r²SCAN predicts that hydrogen interstitial (H_i) in amorphous InGaZnO4 (Zn–H–In bridge in charge state -1, Zn–H 1.59 Å, H–In 2.15 Å, min. H···O separation 2.61 Å) (remark: a learned potential made the glass; this method's wavenumbers just missed their lab check) has a highest harmonic wavenumber of H of 1652 cm-1 and a Bader charge of H of -0.42 e.